DFT results

With DFT-r2SCAN, we obtain for tetragonal CdAg₂GeO₄ in I-4 a volume of 13.9 Å³/atom.
Calculations on Sn2SeS in Pmn21 with r²SCAN with spin–orbit coupling (remark: The undoped crystal's own electrons and holes change the coefficient by 10 μV/K or more up to 10¹⁸ per cm³ at 900 K, and the second set's often at heavier doping and lower temperature too. Those values hang on the gap, and on giving electrons and holes the same relaxation time. r2SCAN usually makes a gap too narrow. HSE06 gives these bands a gap of 1.01 eV) yield a undoped Seebeck coefficient (a, 600 K) of 9 μV/K, a undoped Seebeck coefficient (a, 900 K) of 49 μV/K, a undoped Seebeck coefficient (b, 600 K) of -873 μV/K, a undoped Seebeck coefficient (b, 900 K) of -679 μV/K, a undoped Seebeck coefficient (c, 600 K) of -214 μV/K and a undoped Seebeck coefficient (c, 900 K) of -177 μV/K.
Calculations on triclinic NbS₃ with r²SCAN+rVV10 yield a vibrational free energy (50 K) of 50 meV/atom, a vibrational free energy (100 K) of 48 meV/atom, a vibrational free energy (200 K) of 36 meV/atom, a vibrational free energy (298 K) of 16 meV/atom, a vibrational free energy (600 K) of -86 meV/atom and a vibrational free energy (1000 K) of -279 meV/atom.
Calculations on electrons in cubic Cs₃N₄H₁₂F₃ in I-43d with HSE06 with spin–orbit coupling yield a highest power factor over relaxation time (300 K) of 2.8 ×10¹⁰ W/(m K² s), a highest power factor over relaxation time (600 K) of 7.6 ×10¹⁰ W/(m K² s) and a highest power factor over relaxation time (900 K) of 14 ×10¹⁰ W/(m K² s).
With DFT-r2SCAN, we obtain for Hf3O3N2 in Cm (remark: signs depend on the cell's orientation) a Pockels coefficient (r21) of 0.93 pm/V, a Pockels coefficient (r51) of 0.27 pm/V, a Pockels coefficient (r13) of -0.12 pm/V and a Pockels coefficient (r33) of 0.00 pm/V.
With DFT-r2SCAN, we obtain for WTeO6 in R-3 a highest polar longitudinal frequency of 922 cm-1.
With DFT-r2SCAN, we obtain for Sr4Zr4O11 in Pm (remark: without LO-TO splitting) a top optical phonon of 778 cm-1.
With r²SCAN+rVV10, we obtain for rhombohedral LaCsS₂ in R-3m an isochoric specific heat at 298 K of 0.284 J/(g K).
Calculations on tetragonal TlPt₅As in P4/mmm with HSE06 with spin–orbit coupling yield a undoped Seebeck coefficient (a, 300 K) of -1 μV/K, a undoped Seebeck coefficient (a, 600 K) of -1 μV/K, a undoped Seebeck coefficient (a, 900 K) of -1 μV/K, a undoped Seebeck coefficient (c, 300 K) of -3 μV/K, a undoped Seebeck coefficient (c, 600 K) of -6 μV/K and a undoped Seebeck coefficient (c, 900 K) of -10 μV/K.
Calculations on holes in Ba3Zr2S7 in I4/mmm with r²SCAN with spin–orbit coupling (remark: The undoped crystal's own electrons and holes change the coefficient by 10 μV/K or more up to 10¹⁸ per cm³ at 600 K and up to 10¹⁹ at 900 K, and the second set's often at heavier doping and lower temperature too. Those values, of which some even have their sign reversed, hang on the gap, and on giving electrons and holes the same relaxation time. r2SCAN usually makes a gap too narrow. HSE06 gives these bands a gap of 1.24 eV) yield a Seebeck coefficient at 300 K (doping 1e+18 per cm³) of 564 μV/K, a Seebeck coefficient at 300 K (doping 1e+19 per cm³) of 368 μV/K, a Seebeck coefficient at 300 K (doping 1e+20 per cm³) of 186 μV/K and a Seebeck coefficient at 300 K (doping 1e+21 per cm³) of 96 μV/K.
With HSE06 with spin–orbit coupling, we obtain for holes in monoclinic VAgOF₄ in P2₁/c (remark: The holes are so heavy that they may hop rather than move in bands, which the calculation assumes) a Seebeck coefficient at 900 K (doping 1e+18 per cm³) of 816 μV/K, a Seebeck coefficient at 900 K (doping 1e+19 per cm³) of 618 μV/K, a Seebeck coefficient at 900 K (doping 1e+20 per cm³) of 419 μV/K and a Seebeck coefficient at 900 K (doping 1e+21 per cm³) of 220 μV/K.
With DFT-r2SCAN, we obtain for rhombohedral TiCr₃Cu₂S₈ in R-3m a calculated band gap of 0.00 eV.
With HSE06 with spin–orbit coupling, we obtain for 4H-SnSe₂ a undoped Seebeck coefficient (600 K) of -573 μV/K and a undoped Seebeck coefficient (900 K) of -431 μV/K.
With DFT-r2SCAN, we obtain for tetragonal NiCoSi₄ in P4/mmm (calculated at 300 K) a median free path (heat carriers) of 35 nm, a median speed (heat carriers) of 4.1 km/s and a median lifetime (heat carriers) of 8.4 ps.
With DFT-r2SCAN, we obtain for hexagonal TiBaSi₃O₉ in P-6c2 (remark: signs depend on the cell's orientation) a Pockels coefficient (r22) of -2.07 pm/V.
Calculations on monoclinic Zr₂TeS₃ in C2/m with r²SCAN+rVV10 yield a mean phonon frequency (Zr) of 151 cm-1, a mean phonon frequency (Te) of 111 cm-1 and a mean phonon frequency (S) of 246 cm-1.